| compound | system | method | remark | result |
|---|---|---|---|---|
| the reaction HCOOH* → CHOH* + O* on Ru(0001) precovered with 2.9 tmm per nm² | 1.02 nm² cell, tmm: trimethylenemethane | rev-vdW-DF2 | not checked against measurements; an adsorbed state may be short-lived | reaction energy (each species adsorbed separately) -0.18 eV |
| bond scission in adsorbed SiH2SiH2 to give 2 SiH2* on the Si/Ti-terminated surface of Ti5Si3(0001) | - | RPBE//rev-vdW-DF2 | not checked against measurements; the program warned about an electronic state | reaction energy (each species adsorbed separately) -0.36 eV |
| amorphous Si3N4 with 4.3 NH2 and 4.3 NH per nm² | etch step (*N)3Si(NH2) + HCl(g) → (*N)2SiCl(NH2) + *NH (HCl breaking the Si-N back bond), initial d(Si–N) = 1.73, 1.73, 1.79, 1.79 Å at one Si site, 1.16 nm² supercell | ωB97M-V//r²SCAN+rVV10 | not checked against measurements; one patch of a glass that a learned potential made; one site of one small amorphous model; the surface is metastable, as it has a lower form | reaction energy (from the separated reactants to the product, at the best site found) -1.42 eV |
| otherwise H-covered 2×1 surface of 3C-SiC(001) | reaction SiH2Cl* + H* → SiH2* + HCl(g) (elimination from an adsorbed fragment; the group's Cl leaves with the other site's H, and its Si atom bonds to that site) at the two atoms of one dimer (Si-SiH2Cl and Si-H), 1.52 nm² surface cell | RPBE//r²SCAN+rVV10 | not checked against measurements; other bonds change too | reaction energy (to the separated products) 2.23 eV; reaction energy (to the adsorbed products, before desorption) 2.26 eV; desorption energy of the gaseous product -0.03 eV |
| H2* dissociation to 2 H* on Rh(211) + 2.2 hfac/nm² | 1.78 nm² cell, hfac: hexafluoroacetylacetonate | RPBE//rev-vdW-DF2 | not checked against measurements; it may split as it lands; the layer rearranges into a lower form than its reference; the search may have missed a lower arrangement of the layer | reaction energy (each species adsorbed separately) -0.68 eV |
| clean Si(001)-2×1 at an in-plane strain of +1.5% | reaction Bi (second layer) + Si (top layer) → Bi (top layer) + Si (second layer) (direct exchange between the top two layers; the two bonded atoms swap places directly, with no adatom or vacancy to help), 2.44 nm² surface cell | HSE06-D3(BJ)//r²SCAN+rVV10 | not checked against measurements; a bare dimer is flat rather than buckled in some state; its electronic state is in doubt; on this stretched face a flat dimer may be lower | reaction energy -1.36 eV; reaction energy (to the product, at the best site found) -1.45 eV |
| the reaction Al(CH3)2Cl* → Al(CH3)2* + Cl* on Al-terminated Al3Ta(110) precovered with 17.2 Al per nm² | 1.4 nm² cell | rev-vdW-DF2 | this method puts whole depositions too far uphill | reaction energy (each species adsorbed separately) -0.02 eV |
| the reaction Ir(CH2CHCHCH)* → Ir* + CH2CHCHCH* on Ir(100) | - | r²SCAN+rVV10//rev-vdW-DF2 | this method puts whole depositions too far uphill | reaction energy (each species adsorbed separately) -0.21 eV |
| SiF3CH3(ads) → SiF2CH3(ads) + F(ads) on C54-TiSi2(131) (Si/Ti termination, a < b < c) | - | rev-vdW-DF2 | not checked against measurements | reaction energy (each species adsorbed separately) -1.04 eV |
| otherwise Cl-terminated Si(001)-(2×1) | reaction I* + H* → HI(g) (recombinative desorption) at the two atoms of one dimer (Ge-I and Ge-H), 2.36 nm² supercell | HSE06-D3(BJ)//r²SCAN+rVV10 | not checked against measurements | reaction energy (to the separated products) 2.49 eV; reaction energy (to the adsorbed products, before desorption) 1.59 eV; desorption energy of the gaseous product 0.89 eV |
| Si(110), with one F on each top Si atom | etch step (*Si)SiF3 + H2O(g) → *SiH + SiF3(OH)(g) (H2O breaking the last Si-Si back bond; once the site has reacted with 2 F2), 1.25 nm² cell | rev-vdW-DF2//r²SCAN+rVV10 | not checked against measurements; may include the relief of strain in an etched pit | reaction energy (from the separated reactants to the separated products) -2.14 eV; reaction energy (from the separated reactants to the adsorbed products, before desorption) -2.51 eV; desorption energy of the gaseous product 0.37 eV |
| step SiI2CH3* → CH3* + SiI2* on the tetragonal polymorph of MoSi2, (110) facet, Mo/Si-terminated | - | r²SCAN+rVV10//rev-vdW-DF2 | not checked against measurements | reaction energy (each species adsorbed separately) 0.90 eV |
| the reaction Si3H8* → SiH3SiH2* + SiH3* on Si-terminated IrSi(011) (axes b < a < c) precovered with 4.4 PF3 per nm² | 1.57 nm² cell | optB88-vdW//rev-vdW-DF2 | not checked against measurements; the surface itself rearranges; a bond is so stretched that an adsorbate may be little more than its pieces; an adsorbed state may be short-lived | reaction energy (each species adsorbed separately) -0.40 eV |
| clean InN(0001)-(2×2) with In adatoms | reaction NH2N(CH3)2(g) → NH2* + N(CH3)2* (dissociative adsorption; NH2 goes to the In rest atom and N(CH3)2 to the In adatom) at an adatom and the nearest rest atom (bare In and bare In), 1.30 nm² surface cell | HSE06-D3(BJ)//r²SCAN+rVV10 | not checked against measurements; its electronic state is in doubt | reaction energy (from the separated reactants to the product) -2.77 eV |
| the reaction CN* → C* + N* on Pt(111) | - | RPBE//rev-vdW-DF2 | not checked against measurements | reaction energy (each species adsorbed separately) 0.08 eV |
| reaction TaH(NH2)Cp2* → Ta(NH2)Cp2* + H* on N-terminated ε-TaN(10-11) | - | r²SCAN+rVV10//rev-vdW-DF2 | this method puts whole depositions too far uphill; an adsorbate's ring lies on the surface, and has nearly left its metal | reaction energy (each species adsorbed separately) -0.51 eV |
| As2Se3 (amorphous) | reaction Se-Se + HF → Se-F + H-Se of one molecule with one Se-Se bond, at one 2.35 Å bond picked for a low transition state, for a low product and as typical, with the attacked Se bonded to 1 Se and 1 As, and the leaving Se to 1 Se and 1 As at an angle of 101° to the bond | PBE0-D3(BJ) on r²SCAN+rVV10 geometries | the same calculation in r2SCAN+rVV10 missed its lab check on reaction energies; a learned potential made the glass; other bonds change too; the attacked bond doesn't fully break | reaction energy (from the free gas and the empty glass, negative if favourable) 1.31 eV |
| the reaction CHCC* → CHC* + C* on Hf/N-terminated HfN(100) | - | optB88-vdW//rev-vdW-DF2 | not checked against measurements | reaction energy (each species adsorbed separately) 1.16 eV |
| LaAlO3 (amorphous) | reaction La-O + CH3OH → La-OCH3 + H-O of one molecule with one La-O bond, one site picked for a low TS, d(La–O) = 2.79 Å, CN(attacked La) = 6 O, CN(leaving O) = 4 La, ∠La–O–La = 87°, 127°, 130° to the bond | PBE0-D3(BJ) on r²SCAN+rVV10 geometries | the same calculation in r2SCAN+rVV10 missed its lab check on reaction energies; a learned potential made the glass; other bonds change too; the search is unsure in glasses with a metal; the molecule falls apart with no barrier; the attacked bond doesn't fully break | reaction energy (from the free gas and the empty glass, negative if favourable) -1.15 eV |
| amorphous Si2N2O with 1.7 NH2, 3.4 OH and 3.4 NH per nm² | etch step (*NH)2(*O)SiF + HF(g) → (*NH)(*O)SiF2 + *NH2 (HF breaking the Si-N back bond, with a neighbouring group of the surface as the proton's relay), at a site where one Si atom starts bonded to F at 1.59, O at 1.64, N at 1.69, N at 1.71 Å, 1.18 nm² cell | RPBE//r²SCAN+rVV10 | not checked against measurements; its edge-sharing tetrahedra may be unusually reactive; one patch of a glass that a learned potential made; one site of one small amorphous model; the surface is metastable, as it has a lower form | reaction energy (from the separated reactants to the product) -0.69 eV |
| amorphous hydrogenated silicon-rich nitride (SiN:H) with 13 atomic percent hydrogen (simulation cell Si52N56H16) | reaction Si-N + HBr → Si-Br + H-N of one molecule with one Si-N bond, at one 1.73 Å bond picked as typical, with the attacked Si bonded to 1 H and 3 N, and the leaving N to 1 H and 2 Si at angles of 107° and 149° to the bond | PBE0-D3(BJ) on r²SCAN+rVV10 geometries | the same calculation in r2SCAN+rVV10 missed its lab check on reaction energies; the glass is a bond-switching model; the molecule falls apart with no barrier; the attacked bond doesn't fully break | reaction energy (from the free gas and the empty glass, negative if favourable) -0.31 eV |
| bare W(110) | reaction C5H5* → C5H4* + H* (ligand's decomposition on a metal; following CpH → C5H5* + H), 1.13 nm² cell | r²SCAN+rVV10 | not checked against measurements | reaction energy -0.11 eV; reaction energy (to the product, at the best site found) -0.39 eV |
| amorphous SrTiO3 | reaction Sr-O + H2 → Sr-H + H-O of one molecule with one Sr-O bond, mean over 3 typical bonds | rev-vdW-DF2 on r²SCAN+rVV10 geometries | the same calculation in r2SCAN+rVV10 missed its lab check on reaction energies; a learned potential made the glass; the search is unsure in glasses with a metal; reducing the cations instead may be far more favourable; many such bonds gave no path; at some sites the attacked bond doesn't fully break | reaction energy (from the free gas and the empty glass, negative if favourable) 1.30 eV |
| F-terminated bixbyite In2O3(111) (10.1 F nm⁻²) | etch step HBr(g) → Br (on 1 In) + H (on 1 O) (HBr splitting its H-Br bond, starting over In and O), 1.78 nm² surface cell | r²SCAN+rVV10 | not checked against measurements; the surface has many forms, and lower ones may exist | reaction energy (from the separated reactants to the product) -1.08 eV |